Calculations on an O atom (in C2H5O; bonded to C, and to 2 In of the surface) of the adsorbed product of the step OH* + EtOH → OEt* + H2O on bixbyite-phase In2O3(111) after hydroxylation, with 3.4 OH/nm² in bridging positions (θ = 0.56 nm⁻²) with r²SCAN ΔSCF on r²SCAN+rVV10 geometries (remark: the product may have lower forms) yield an EB(O 1s) (adsorbate-free surface E_vac = 0, calibrated to one experimental line) of 534.98 eV, an O 1s binding energy shift relative to the substrate peak of 1.11 eV, an initial-state contribution to the O 1s core-level shift relative to the substrate peak of 0.26 eV and a final-state (screening) contribution to the O 1s binding energy shift from the substrate line of 0.85 eV.
With rev-vdW-DF2, we obtain for the decomposition of surface-bound HCN to surface-bound CH and nitrogen adatom on Pt(111) (remark: this method missed its lab check) an activation energy from the adsorbed reactant of 1.41 eV and a TS energy vs. gas-phase reactant of 0.29 eV.
With HSE06-D3(BJ)//r²SCAN+rVV10, we obtain for the reaction AsH2C(CH3)3(g) + CH3* → AsHC(CH3)3* + CH4(g) (exchange with a surface group; the molecule's H atom bonds to the surface group's C atom, and the rest of the molecule stays on the surface) at a surface Ga atom at the trench's edge on otherwise clean GaAs(001)-β2(2×4) (a neighbouring As bears H, 2.55 nm² cell) (remark: not checked against measurements) an adsorption energy before reaction (negative if bound) of -1.34 eV, a reaction energy ΔE, separated reactants → separated products of -0.55 eV, a pre-desorption reaction energy, from separated reactants to adsorbed products of -0.85 eV and a desorption energy of the gaseous product of 0.30 eV.
Calculations on the Ti-site Fe dopant–oxygen vacancy complex at the 180° (100) domain wall in tetragonal PbTiO3 (a and b fixed to the SrTiO3 lattice, charge state +1, defect pair at (0.5, 0.5, 0.5) and (0, 0.5, 0.5) in the nonpolar parent cell, wall area 65 Å² per pair, wall kept planar during motion) with r²SCAN+rVV10 (remark: not checked against measurements; uncorrected for its images' field, which can attract the wall) yield an Ea for the wall step through the defect, easier direction of 0.095 eV.
Calculations on a free-standing (112) slab of tetragonal (P42/nmc) Hf0.5Zr0.5O2 with 8 cation layers (indices in the a, b, c = 3.6, 3.6, 5.2 Å setting, Hf/Zr alternating plane by plane, after adsorption of 2 H2O per side per 37 Å² cell) with r²SCAN+rVV10 (remark: not checked against measurements; it may have no barrier to the lower form; sensitive to the arrangement of H; only metastable) yield an interlayer relaxation between cation layers 7 and 8 relative to the bulk (numbered from the surface with the higher vacuum level) of -7.8 %.
With r²SCAN+rVV10 on r²SCAN geometries, we obtain for an extra Ta atom in organosilicate glass (SiCOH) with CH2 as a quarter of its bridges (Fermi level at mid-gap) (remark: not checked against measurements; the glass is a bond-switching model; no lower charge was tried) a most stable charge state of 0.00 e.
Calculations on the reactant complex of the gas-phase ligand exchange Al(C2H5)2Cl + Zn(C2H5)2 → Al(C2H5)3 + Zn(C2H5)Cl (singlet) with ωB97M-V//ωB97X-D3(BJ) (remark: not checked against measurements) yield a H_rel (298 K, separated reactants as zero) of -54.2 kJ/mol.
Calculations on a C atom (bonded to 2 H, C and S) of intact adsorbed EtSH on bare, unpassivated (10-10) GaN (θ = 1.01 nm⁻²) with PBEsol ΔSCF on r²SCAN+rVV10 geometries (remark: its lab check passed, but had no case like this; at best metastable, as a reacted form is lower) yield an EB(C 1s) (adsorbate-free surface E_vac = 0, calibrated to one experimental line) of 291.04 eV.
Calculations on oxygen interstitial near the heterointerface of an amorphous Al2O3 film on amorphous SiO2 (0.3 Å into the amorphous SiO2 from interface 2, bonded to 1 Al + 1 O + 1 Si at charge 0, bonded to 3 Al at charge -2) with HSE06 (remark: one site in one model; shallow levels aren't counted; its depth differs with its charge) yield an energetically favored charge state with the Fermi level at the top of the valence band of amorphous Al2O3 of 0.00 e and a q(EF = E_CBM), a-Al2O3 of -2 e.
Calculations on the O atom (of those within 4 Å) whose 1s level changes most at interstitial H (charge -1) in amorphous Ga-Zn-O with Ga:Zn = 5:1 with LAK on r²SCAN geometries (remark: such values missed their lab check; a learned potential made the glass; some sites include a lasting rearrangement of the glass; most sites probably have a lower form) yield a mean abs(C_Q) of ¹⁷O over 32 sites of 4.58 MHz, a min abs(C_Q) of ¹⁷O over 32 sites of 2.42 MHz, an unsigned ¹⁷O QCC (C_Q), max. over 32 sites of 6.08 MHz, a ¹⁷O NQCC (C_Q) magnitude scatter (1σ, N = 32 sites) of 1.06 MHz, an average absolute ¹⁷O quadrupole coupling constant C_Q for the 8 sites where O is bonded to 2 Ga and 1 Zn of 4.92 MHz and a mean absolute value of C_Q(O-17) over the 18 sites bonded to 3 Ga of 4.84 MHz.
Calculations on the reaction InCl3(g) → InCl2* + Cl* (dissociative adsorption; the two halves go to neighbouring atoms of two dimers in one row) at whichever two nearby dimer atoms give the lowest path (bare Si and bare Si) on clean Si(001)-2x1 (2.36 nm² supercell) with rev-vdW-DF2//r²SCAN+rVV10 (remark: r2SCAN+rVV10 missed its lab check on barriers; a barrierless path may exist; a higher saddle may lie on the way; a lower path may exist; a state with two lone dangling bonds may have a lower, spin-polarized form; its electronic state is in doubt; other bonds change too; the saddle covers only a later part of the step; the saddle covers only part of the step; the saddle may be that of another motion) yield a reverse reaction barrier of -0.07 eV.
Calculations on the (N_O + Cu_i) complex in alpha-aluminum(III) oxide [R-3c] (charge +3, spin 3/2, about C1 symmetry, nucleus: Cu with 5 O at 1.91 to 1.98 Å, 1 N at 1.93 Å and 1 Al at 2.28 Å, part of the defect, 1.93 Å from the atom with the most spin) with PBEsol on HSE06 geometries (remark: not checked against measurements) yield an e²Qq/h for ⁶³Cu of 26.3 MHz.